First-principles data

Formula & Space group & Case & Theory & Remark & Formation enthalpy [eV] \\
\hline
AlB2As2P & P3m1 & neutral Al vacancy (site 2 of 2), 48-atom cell, from the pure elements & PET-MAD-S 1.6 (machine-learned potential) & - & 1.26 \\
As3In4P & No. 160 & neutral In monovacancy (site 4 of 4), 32-atom supercell, referenced to the pure elements & r²SCAN & doubtful & 3.84 \\
AlGaIn2Sb4 & No. 160 & neutral In antisite on the Ga site, 32-atom supercell, referenced to the pure elements & GGA-PBEsol & - & 0.04 \\
Hf2N3Nb & No. 71 & neutral H in an interstitial position, 30-atom supercell, referenced to the pure elements & DFT-LDA & doubtful: it includes the strain energy of another functional's geometry & 1.21 \\
WMo & Cmmm & neutral H interstitial, 32-atom cell, Mo-rich & SevenNet-0 (machine-learned potential) & - & 0.13 \\
CdMg4Se5 & No. 8 & neutral Se monovacancy (site 1 of 5), 30-atom supercell, referenced to the pure elements & r2SCAN+rVV10 & doubtful: it includes the strain energy of another functional's geometry & 3.93 \\
KLaO6Ti2 & No. 38 & neutral Ti monovacancy, 40-atom supercell, referenced to the pure elements & MACE-MPA-0+D3(BJ) (machine-learned potential) & - & 14.41 \\
Si9Sn & No. 8 & neutral Si monovacancy (site 5 of 9), Si-rich limit, 30-atom supercell & r²SCAN & - & 3.70 \\
Hf3TiO8 & Fmm2 & neutral O vacancy (4-fold site), 24-atom cell, from the pure elements & MACE-MPA-0 (machine-learned potential) & - & 5.07 \\
GaN3Sc2 & No. 156 & neutral Ga monovacancy (site 1 of 2), 36-atom supercell, referenced to the pure elements & MACE-MPA-0 (machine-learned potential) & - & 3.93 \\
W2Mo2GeSi7 & Pm & neutral Ge-on-Mo antisite (site 2 of 2), 24-atom cell, from the pure elements & GGA-PBEsol & - & 5.54 \\
GeN8Si5 & No. 6 & neutral N monovacancy (site 2 of 8), 28-atom supercell, referenced to the pure elements & GGA-PBEsol & doubtful & 5.27 \\